## Ru2PtNi (No. 160)
SevenNet-0 (machine-learned potential) results
polycrystalline shear modulus in the Voigt-Reuss-Hill approximation: 49.99 GPa
E_Hill: 141.9 GPa
C11: 396.8 GPa
C12: 255.8 GPa
C13: 234.7 GPa
C33: 398.8 GPa

## Zn3Ga2Sn3N8 (No. 81)
DFT-PBEsol results
polycrystalline shear modulus in the Voigt-Reuss-Hill approximation: 72.31 GPa
E_Hill: 187.8 GPa
C11: 209.8 GPa
C12: 130.0 GPa
C13: 127.9 GPa

## W2Pd12InGa (No. 139)
PET-OMat-S (machine-learned potential) results
polycrystalline shear modulus in the Voigt-Reuss-Hill approximation: 70.17 GPa
E_Hill: 184.9 GPa
highest Γ-point phonon frequency of the simulation cell: 222.6 cm^-1
ΔE_mix vs. P4/mmm WPd6In and P4/mmm WPd6Ga: 3.153 meV atom⁻¹
Poisson's ratio νH in the Hill approximation: 0.318
polycrystalline longitudinal sound velocity: 4.630 km/s

## InSnSe3 (No. 2)
PET-OMat-S (machine-learned potential) results
polycrystalline shear modulus in the Voigt-Reuss-Hill approximation: 13.39 GPa
E_Hill: 33.04 GPa
Poisson's ratio νH in the Hill approximation: 0.233
polycrystalline longitudinal sound velocity: 2.722 km/s
speed of sound (shear waves, polycrystal): 1.605 km/s
θD from the mean sound velocity: 170.3 K

## ZrNbMoIr (No. 216)
PET-OMat-S (machine-learned potential) results
polycrystalline shear modulus in the Voigt-Reuss-Hill approximation: 88.77 GPa
E_Hill: 232.5 GPa
C11: 357.1 GPa
C12: 127.0 GPa
C44: 74.57 GPa
Poisson's ratio νH in the Hill approximation: 0.310

## Rb2InGaAs2O (No. 8)
DFT-PBEsol results
polycrystalline shear modulus in the Voigt-Reuss-Hill approximation: 19.45 GPa
E_Hill: 48.01 GPa
highest Γ-point phonon frequency of the simulation cell: 596.6 cm^-1
ΔE_mix vs. C2/m Rb2In2As2O and C2/m Rb2Ga2As2O: 8.003 meV atom⁻¹
Poisson's ratio νH in the Hill approximation: 0.234
polycrystalline longitudinal sound velocity: 3.405 km/s

## Sc4RhCu2Ga (No. 166)
PET-OMat-S (machine-learned potential) results
polycrystalline shear modulus in the Voigt-Reuss-Hill approximation: 40.49 GPa
E_Hill: 106.3 GPa
C11: 154.0 GPa
C12: 72.97 GPa
C13: 56.08 GPa
C33: 172.1 GPa

## IrAgGe2 (No. 31)
MACE-MPA-0 (machine-learned potential) results
polycrystalline shear modulus in the Voigt-Reuss-Hill approximation: 37.66 GPa
E_Hill: 102.1 GPa
Poisson's ratio νH in the Hill approximation: 0.355
polycrystalline longitudinal sound velocity: 3.943 km/s
speed of sound (shear waves, polycrystal): 1.868 km/s
θD from the mean sound velocity: 242.7 K

## Mo2Ga2C (No. 194)
PET-MAD-S 1.6 (machine-learned potential) results
polycrystalline shear modulus in the Voigt-Reuss-Hill approximation: 73.19 GPa
E_Hill: 190.1 GPa
C11: 229.7 GPa
C12: 96.03 GPa
C13: 112.3 GPa
C33: 348.8 GPa

## Cs2MgI4 (I4/mmm)
DFT-HSE06 results
polycrystalline shear modulus in the Voigt-Reuss-Hill approximation: 5.38 GPa
E_Hill: 14.00 GPa
C11: 22.09 GPa
C12: 5.44 GPa
C13: 7.10 GPa
C33: 22.12 GPa

## La2PTe (No. 160)
PET-OMat-S (machine-learned potential) results
polycrystalline shear modulus in the Voigt-Reuss-Hill approximation: 32.21 GPa
E_Hill: 81.84 GPa
C11: 90.65 GPa
C12: 35.90 GPa
C13: 43.85 GPa
C33: 110.9 GPa

## Bi4S5Se (C2/m)
DFT-PBEsol results
polycrystalline shear modulus in the Voigt-Reuss-Hill approximation: 16.46 GPa
E_Hill: 40.95 GPa
Poisson's ratio νH in the Hill approximation: 0.244
polycrystalline longitudinal sound velocity: 2.766 km/s
speed of sound (shear waves, polycrystal): 1.610 km/s

## RbKCu2H4 (No. 216)
DFT (LDA) results
remark: doubtful: the cell's symmetry or starting geometry may have kept it from a lower structure
polycrystalline shear modulus in the Voigt-Reuss-Hill approximation: 28.33 GPa
E_Hill: 72.31 GPa

## Sc6HfZrO12 (No. 6)
MACE-MPA-0 (machine-learned potential) results
polycrystalline shear modulus in the Voigt-Reuss-Hill approximation: 77.93 GPa
E_Hill: 203.3 GPa
highest Γ-point phonon frequency of the simulation cell: 601.4 cm^-1
ΔE_mix vs. P21/m Sc3ZrO6 and P21/m Sc3HfO6: -0.142 meV atom⁻¹
Poisson's ratio νH in the Hill approximation: 0.304
polycrystalline longitudinal sound velocity: 7.154 km/s

## InGa5Al4P6Sb4 (No. 5)
SevenNet-0+D3(BJ) (machine-learned potential) results
polycrystalline shear modulus in the Voigt-Reuss-Hill approximation: 22.67 GPa
E_Hill: 61.08 GPa
highest Γ-point phonon frequency of the simulation cell: 384.2 cm^-1
ΔE_mix vs. Imm2 In3Al2P3Sb2 and Imm2 Ga3Al2P3Sb2: 2.170 meV atom⁻¹
Poisson's ratio νH in the Hill approximation: 0.347
Vickers hardness (empirical model): 3.424 GPa

## Sn2Ge3SeTe4 (R3m)
PET-OMAD-S (machine-learned potential) results
polycrystalline shear modulus in the Voigt-Reuss-Hill approximation: 22.93 GPa
E_Hill: 57.31 GPa
C11: 79.52 GPa
C12: 18.33 GPa
C13: 28.24 GPa
C33: 43.94 GPa